When Al5As3S3 (Pmm2, No. 25) is calculated with AFQMC on cohesion (with the RPA's size correction), the cohesive energy by AFQMC is 4.17 eV per atom and the share of the cohesive energy that comes from correlation is 37 %. We ran AFQMC on cohesion (with the RPA's size correction) on plumbic oxide (I-42d, No. 122) and found that its cohesive energy by AFQMC is 3.616 eV per atom and its share of the cohesive energy that comes from correlation is 67 %. Experiment gives PbO2 (P42/mnm) a cohesive energy of 970.7 kJ/mol (298 K). When magnesium orthogermanate (P-3m1, No. 164) is calculated with AFQMC on cohesion (with the RPA's size correction), the cohesive energy by AFQMC is 5.161 eV per atom and the share of the cohesive energy that comes from correlation is 35 %. We ran AFQMC on cohesion (with the RPA's size correction) on β-dimagnesium diphosphate and found that its cohesive energy by AFQMC is 5.47 eV per atom and its share of the cohesive energy that comes from correlation is 34 %. We ran AFQMC on cohesion (with the RPA's size correction) on rock-salt magnesium monosulfide (Fm-3m, No. 225) and found that its cohesive energy by AFQMC is 4.02 eV per atom and its share of the cohesive energy that comes from correlation is 31 %. In the lab, it shows a cohesive energy of 185 kcal/mol (298 K). We ran AFQMC on cohesion (with the RPA's size correction) on Al2SiSe (I-42d, No. 122) and found that its cohesive energy by AFQMC is 4.024 eV per atom and its share of the cohesive energy that comes from correlation is 37 %. We ran AFQMC on cohesion (with the RPA's size correction) on Cs2TeS4 (C2/m, No. 12) and found that its cohesive energy by AFQMC is 3.029 eV per atom and its share of the cohesive energy that comes from correlation is 55 %. We ran AFQMC on cohesion (with the RPA's size correction) on PtSi3P2 (P1, No. 1) and found that its cohesive energy by AFQMC is 5.02 eV per atom and its share of the cohesive energy that comes from correlation is 50 %. We ran AFQMC on cohesion (with the RPA's size correction) on beta-SnS (Cmcm) and found that its cohesive energy by AFQMC is 3.732 eV per atom and its share of the cohesive energy that comes from correlation is 56 %. Experiment gives SnS (Pnma) a cohesive energy of 682 kJ/mol (heats of formation). We ran AFQMC on cohesion (with the RPA's size correction) on tuite (tricalcium orthophosphate) and found that its cohesive energy by AFQMC is 5.79 eV per atom and its share of the cohesive energy that comes from correlation is 33 %. Experimentally, Ca3(PO4)2 (phase not stated) has a cohesive energy of 7278 kJ/mol (298 K, enthalpy of atomisation at 298.15 K). When BiScO4 (P2/c, No. 13) is calculated with AFQMC on cohesion (with the RPA's size correction), the cohesive energy by AFQMC is 5.036 eV per atom and the share of the cohesive energy that comes from correlation is 48 %. When Rb2Mg2S3 (C2/m, No. 12) is calculated with AFQMC on cohesion (with the RPA's size correction), the cohesive energy by AFQMC is 3.54 eV per atom and the share of the cohesive energy that comes from correlation is 31 %. We ran AFQMC on cohesion (with the RPA's size correction) on chalcopyrite magnesium silicon arsenide and found that its cohesive energy by AFQMC is 3.463 eV per atom and its share of the cohesive energy that comes from correlation is 46 %. When antiperovskite Ca3BiN (Pm-3m, No. 221) is calculated with AFQMC on cohesion (with the RPA's size correction), the cohesive energy by AFQMC is 3.686 eV per atom and the share of the cohesive energy that comes from correlation is 45 %. When BaSiTeO6 (P312, No. 149) is calculated with AFQMC on cohesion (with the RPA's size correction), the cohesive energy by AFQMC is 5.15 eV per atom and the share of the cohesive energy that comes from correlation is 44 %. We ran AFQMC on cohesion (with the RPA's size correction) on BaCdSbF (P4/nmm) and found that its cohesive energy by AFQMC is 3.654 eV per atom and its share of the cohesive energy that comes from correlation is 39 %. We ran AFQMC on cohesion (with the RPA's size correction) on thallium bismuth diselenide (R-3m, No. 166) and found that its cohesive energy by AFQMC is 3.05 eV per atom and its share of the cohesive energy that comes from correlation is 68.3 %. We ran AFQMC on cohesion (with the RPA's size correction) on CuGaSnS4 (I-4, No. 82) and found that its cohesive energy by AFQMC is 3.78 eV per atom and its share of the cohesive energy that comes from correlation is 46 %. We ran AFQMC on cohesion (with the RPA's size correction) on LiSrAs (Pnma, No. 62) and found that its cohesive energy by AFQMC is 3.24 eV per atom and its share of the cohesive energy that comes from correlation is 39 %. When BaMg2P2 (P-3m1, No. 164) is calculated with AFQMC on cohesion (with the RPA's size correction), the cohesive energy by AFQMC is 3.565 eV per atom and the share of the cohesive energy that comes from correlation is 39 %. We ran AFQMC on cohesion (with the RPA's size correction) on Cs2MgF4 (I4/mmm, No. 139) and found that its cohesive energy by AFQMC is 4.28 eV per atom and its share of the cohesive energy that comes from correlation is 28.1 %. We ran AFQMC on cohesion (with the RPA's size correction) on LiAsTeO6 (P-31c, No. 163) and found that its cohesive energy by AFQMC is 4.02 eV per atom and its share of the cohesive energy that comes from correlation is 59 %. When Cu2Al2SeS3 (C2, No. 5) is calculated with AFQMC on cohesion (with the RPA's size correction), the cohesive energy by AFQMC is 4.236 eV per atom and the share of the cohesive energy that comes from correlation is 39 %. When AlSb (F-43m) is calculated with AFQMC on cohesion (with the RPA's size correction), the cohesive energy by AFQMC is 3.487 eV per atom and the share of the cohesive energy that comes from correlation is 47 %. In the lab, it shows a cohesive energy of 3.6 eV per atom (enthalpy of atomisation). When LiBeN (P21/c) is calculated with AFQMC on cohesion (with the RPA's size correction), the cohesive energy by AFQMC is 4.33 eV per atom and the share of the cohesive energy that comes from correlation is 33 %. We ran AFQMC on cohesion (with the RPA's size correction) on AgCd2AlTe4 (I-42m, No. 121) and found that its cohesive energy by AFQMC is 2.77 eV per atom and its share of the cohesive energy that comes from correlation is 45 %. We ran AFQMC on cohesion (with the RPA's size correction) on SrZn2As2 (P-3m1, No. 164) and found that its cohesive energy by AFQMC is 2.86 eV per atom and its share of the cohesive energy that comes from correlation is 47.9 %. When K2LiBO3 (C2, No. 5) is calculated with AFQMC on cohesion (with the RPA's size correction), the cohesive energy by AFQMC is 4.78 eV per atom and the share of the cohesive energy that comes from correlation is 32 %. When PtSe (P42/mmc, No. 131) is calculated with AFQMC on cohesion (with the RPA's size correction), the cohesive energy by AFQMC is 4.65 eV per atom and the share of the cohesive energy that comes from correlation is 58 %. We ran AFQMC on cohesion (with the RPA's size correction) on zincite (zinc monoxide) and found that its cohesive energy by AFQMC is 3.803 eV per atom and its share of the cohesive energy that comes from correlation is 40 %. Experimentally, it has a cohesive energy of 3.7563 eV per atom (hexagonal, 0 K). We ran AFQMC on cohesion (with the RPA's size correction) on tetragonal calcium titanium trioxide perovskite and found that its cohesive energy by AFQMC is 6.35 eV per atom and its share of the cohesive energy that comes from correlation is 38 %. When LiCaMgSiN3 (C2/m, No. 12) is calculated with AFQMC on cohesion (with the RPA's size correction), the cohesive energy by AFQMC is 4.664 eV per atom and the share of the cohesive energy that comes from correlation is 40 %.